Computed values

Compound & Space group & Case & Functional & Volume per atom [Å3/atom] \\
\hline
PbBiSbTe4 & I-4m2 & at 1 GPa & GFN1-xTB (tight binding) & 30.8 \\